Computed values

tetragonal WSi2, neutral silicon-on-tungsten antisite (Si_W), calculated in a cell of 27 atoms; DFT (LDA); mean outward shift of the defect site's first shell of neighbours 0.029 Å; largest shift of a host atom 0.046 Å
InScZnO4 (R3m), neutral missing zinc atom (v_Zn), calculated in a cell of 28 atoms; DFT-r2SCAN; mean outward shift of the defect site's first shell of neighbours 0.265 Å; largest shift of a host atom 0.334 Å
2H-MoSSe (P63mc), neutral selenium-on-sulfur antisite (Se_S), calculated in a cell of 24 atoms; rev-vdW-DF2; mean outward shift of the defect site's first shell of neighbours 0.027 Å; largest shift of a host atom 0.027 Å
GeS2 (I-42d), neutral missing sulfur atom (v_S), calculated in a cell of 24 atoms; DFT-PBE; mean outward shift of the defect site's first shell of neighbours -0.345 Å; largest shift of a host atom 0.495 Å